* iridium oxide (IrO2) [Pa-3], Br substituting for O, on 1 of 16 sublattice sites: GGA-PBEsol mean density of states in a window of roughly ±0.4 eV centred on EF 0.624 states/eV per atom
* Ca3HfPd4 [P4/mmm], neutral Pd vacancy defect (8-fold site), 32 atoms/cell: LDA (remark: doubtful) mean density of states in a window of roughly ±0.4 eV centred on EF 0.525 states/eV per atom
* LaTi3O7 [P2_1/m], Cl substituting for O (site 5 of 7), on 1 of 28 sublattice sites: r2SCAN+D3(BJ) (remark: doubtful: a missing or small moment may come from starting with too little spin, or none) mean density of states in a window of roughly ±0.4 eV centred on EF 0.381 states/eV per atom
* zirconium ruthenium phosphide (ZrRuP) [P31m]: GGA-PBEsol (remark: doubtful: the average over energy may be far from the value at the Fermi level itself, and can even change the other way) mean density of states in a window of roughly ±0.4 eV centred on EF 0.516 states/eV per atom
* Ag2Ga3Sn3 [C222]: r²SCAN mean density of states in a window of roughly ±0.4 eV centred on EF 0.368 states/eV per atom
* IrRh6Pd [P4/mmm], Co substituting for Pd, 1 in 4: GGA-PBEsol mean density of states in a window of roughly ±0.4 eV centred on EF 1.291 states/eV per atom, spin polarization near EF -0.36 %, total magnetic moment per cell 2.163 μ_B, largest on-site spin moment 1.669 μ_B
* YZr2Zn9 [C2/m], Hf substituting for Zr, on 1 of 6 sublattice sites: r²SCAN mean density of states in a window of roughly ±0.4 eV centred on EF 0.619 states/eV per atom
* A15 Nb3Si [Pm-3n], Cu substituting for Nb, on 1 of 24 sublattice sites: HSE06 mean density of states in a window of roughly ±0.4 eV centred on EF 0.694 states/eV per atom
* CsCo2Se2 [I4/mmm], Zn substituting for Co, dopant: Zn, 25%: LDA mean density of states in a window of roughly ±0.4 eV centred on EF 0.876 states/eV per atom, spin polarization near EF -8.00 %, total magnetic moment per cell 3.075 μ_B, largest on-site spin moment 0.990 μ_B
* covellite copper(II) sulfide [P6_3/mmc]: LDA mean density of states in a window of roughly ±0.4 eV centred on EF 0.332 states/eV per atom
* TaNb4VN6 [R3], Fe substituting for vanadium, on 1 of 4 sublattice sites: r²SCAN mean density of states in a window of roughly ±0.4 eV centred on EF 0.209 states/eV per atom, spin polarization near EF 2.24 %, total magnetic moment per cell 2.65 μ_B, largest on-site spin moment 3.180 μ_B
* Y2Ir3PtSi4 [P-4m2], neutral Y vacancy defect, 30 atoms/cell: r²SCAN mean density of states in a window of roughly ±0.4 eV centred on EF 0.458 states/eV per atom
* TaNb3N4 [Pmm2], vanadium substituting for Nb (site 2 of 3), dopant: V, 16.7%: r²SCAN mean density of states in a window of roughly ±0.4 eV centred on EF 0.211 states/eV per atom
* Sr2Ca6IrPd [Fm-3m], neutral Pd self-interstitial, 30 atoms/cell: GGA-PBEsol mean density of states in a window of roughly ±0.4 eV centred on EF 0.682 states/eV per atom
* TaSnSSe3 [P3m1]: MVS mean density of states in a window of roughly ±0.4 eV centred on EF 0.305 states/eV per atom
* Ti4IrAu [P4/mmm]: r2SCAN+rVV10 mean density of states in a window of roughly ±0.4 eV centred on EF 0.513 states/eV per atom